{"compound": "BPdPt2", "space_group": "Pnma, No. 62", "method": "DFT (r2SCAN)", "mean Bader charge on palladium atoms [e]": 0.04, "mean Bader charge on platinum atoms [e]": -0.26, "mean Bader charge on boron atoms [e]": 0.49}
{"compound": "Ba2CuF2Te2", "space_group": "P-4m2, No. 115", "method": "r²SCAN+rVV10", "shear modulus μ [GPa]": 24.2, "Young's modulus of elasticity [GPa]": 62.3, "ν": 0.29, "calculated density [g/cm³]": 6.01, "bulk modulus of elasticity [GPa]": 46.9, "universal anisotropy index A^U": 1.2}
{"compound": "CaFeMg14O16", "space_group": "Pmmm, No. 47", "method": "DFT (r2SCAN)", "T_ord (mean field) [K]": 177, "asymptotic Curie temperature [K]": -170, "magnon bandwidth [meV]": 24, "largest spin-wave velocity [km/s]": 15}
{"compound": "NaNp5S8", "space_group": "I-4, No. 82", "method": "DFT (r2SCAN)", "per-atom electron population of the occupied Np(6d) states": 1.9, "per-atom electron population of the occupied Np(5f) states": 4.2, "centroid of the occupied Np 5f PDOS (E_VBM = 0) [eV]": -0.51, "per-atom electron population of the occupied S(3p) states": 4.6, "centroid of the occupied S 3p PDOS (E_VBM = 0) [eV]": -3.30}